Simulation summary

With HSE06 hybrid DFT, we obtain for ordered Mg0.4Cd0.6S (space group #160) a theoretical widest gap near the Fermi level of 2.691 eV and a theoretical gap between filled and empty levels of 2.691 eV.